Q: What does PET-MAD-S 1.6 (machine-learned potential) give for tetragonal LiNa$_2$TeF in P4/mmm (remark: doubtful: the cell and its end members may not have kept one structure)?
A: The energy of mixing ΔE$_{mix}$ (reference states: Na$_3$TeF and Li$_3$TeF, both in space group Pm-3m) is 32.25 meV atom⁻¹.